DFT results

Within LAK on r2SCAN geometries, an H atom (neighbours Zn at 1.66 Å (which has 3 O), Zn at 1.73 Å (3 O); nearest O at 2.49 and 2.51 Å) at interstitial H (charge -1; as H on metal; nearest metals Zn at 1.7 Å, Zn at 1.7 Å, Ga at 2.2 Å, In at 2.8 Å and In at 3.0 Å) in amorphous InGaZnO₄ (a-InGaZnO₄) (remark: such values missed their lab check, which had only other elements; a learned potential made the glass; usually not the lowest form at this charge) is found to have a ²H quadrupole coupling constant C_Q of 0.055 MHz and an EFG asymmetry parameter η of 0.25. Within HSE06-D3(BJ)//r2SCAN+rVV10 with a ωB97M-V cluster correction, the etch step (*O)3SiF + HCl(g) + H2O(g) → (*O)2SiClF + *OH + H2O(g) (HCl breaking the Si-O back bond, with H2O as the proton's relay) on α-cristobalite SiO2(101) with 4.9 single silanols per nm² (1.63 nm² cell) (remark: r2SCAN+rVV10 missed its lab check on barriers) is found to have a transition-state energy relative to the separated reactants of 0.60 eV and a reverse activation energy relative to the adsorbed products of 0.31 eV.